| compound | symmetry | experiment | method | remark | E_f [eV per atom] |
|---|---|---|---|---|---|
| K2Li2SeTe | P4mm | - | r2SCAN meta-GGA | - | -1.34 |
| Ti5Pb | Cmmm | - | RPA@r²SCAN | - | -0.08 |
| VGe2 | Fddd | - | MACE-MPA-0 (machine-learned potential) | - | -0.17 |
| ilmenite CdTiO3 | R-3 | formation enthalpy -1186.6 kJ/mol (hexagonal, 298 K) | DFT (PBEsol) | - | -2.37 |
| Sc4SnBiTe2 | P2/m | - | DFT (PBEsol) | - | -0.96 |
| MgCd4Zn3S8 | P3m1 | - | PET-MAD-S 1.6 (machine-learned potential) | - | -0.98 |
| CaPbHfNbO6 | P4/nmm, No. 129 | - | MACE-MPA-0 (machine-learned potential) | - | -2.74 |
| ZnSn3O4 | I4mm | - | r²SCAN+D3(BJ) | - | -1.34 |
| IrGe2 | C2/m, No. 12 | - | MACE-MPA-0 (machine-learned potential) | - | -0.24 |
| Bi6Se4S2Te3 | Cm, No. 8 | - | PET-MAD-S 1.6+D3(BJ) (machine-learned potential) | - | -0.37 |
| IrRu7 | Fm-3m, No. 225 | - | RPA@PBEsol | doubtful: it includes the strain energy of another functional's geometry | 0.05 |
| Nb2Ru5Al | Pmmm, No. 47 | - | DFT (PBEsol) | - | -0.25 |
| IrCo3Al4 | P4/mmm, No. 123 | - | r2SCAN meta-GGA | - | -0.68 |
| GeCl3F3Si | C2/m, No. 12 | - | rVV10 | - | -1.76 |
| Ti6Ga2O | Fm-3m, No. 225 | - | MACE-MPA-0 (machine-learned potential) | - | -0.91 |
| As4Al2NSb5 | Pm, No. 6 | - | r2SCAN meta-GGA | - | 0.25 |
| ordered GaAs0.25Sb0.75 | I-42m, No. 121 | - | revTPSS | - | -0.14 |
| Y4Hf3 | I4/mmm, No. 139 | - | BEEF-vdW | - | 0.13 |
| C8H10Se4 | P2_1, No. 4 | - | r²SCAN+D3(BJ)-ATM | - | 0.03 |
| ScNiNS | P4/mmm | - | RPA@r²SCAN | - | -0.97 |
| MgZrO3 | R-3c, No. 167 | - | DFT (PBEsol) | - | -3.12 |
| InAlPBi | P3m1, No. 156 | - | WC | - | -0.06 |
| SnPb4S2Te3 | I4mm, No. 107 | - | SCAN | doubtful: it includes the strain energy of another functional's geometry | -0.41 |
| K3GaF6 | I4/m, No. 87 | - | PET-MAD-S 1.6+D3(BJ) (machine-learned potential) | - | -3.11 |